First-principles data

Ba5Mg4Ga, (110) film, about 9 Å thick ({110} on the underlying cubic axes), with Sn for the outermost Ga | GGA-PBEsol | density of states within about 0.2 eV of the Fermi energy: 1.064 states/eV per atom
intermetallic Sc4PdIn3 (P4/mmm), (110) surface plane, 4.6-Å-thick slab | r²SCAN | density of states within about 0.2 eV of the Fermi energy: 0.955 states/eV per atom
intermetallic CaCuBi (P-62m), (10-10) surface plane, 6.2-Å-thick slab | r2SCAN+D3(BJ)-ATM (remark: doubtful) | density of states within about 0.2 eV of the Fermi energy: 0.043 states/eV per atom
Sn2AsTe (R3m), (11-20) surface plane, 8.2-Å-thick slab | SCAN+rVV10 | density of states within about 0.2 eV of the Fermi energy: 0.191 states/eV per atom
intermetallic Co3Cu (P4/mmm), (110) surface plane, 3.5-Å-thick slab | PBEsol+SOC | density of states within about 0.2 eV of the Fermi energy: 1.081 states/eV per atom | maximum local spin moment: 1.754 μ_B | largest absolute orbital contribution to an atom's magnetic moment: 0.098 μ_B
intermetallic VWFe2, (110) film, thickness of about 8 Å, with substitution of the outermost Fe by Ru | HSE12s | density of states within about 0.2 eV of the Fermi energy: 0.577 states/eV per atom
Cr3B2 (P4/mbm) | r²SCAN | density of states within about 0.2 eV of the Fermi energy: 0.706 states/eV per atom
intermetallic VNi5 (Cmmm), (100) surface plane, 3.5-Å-thick slab | GGA-PBEsol | density of states within about 0.2 eV of the Fermi energy: 1.339 states/eV per atom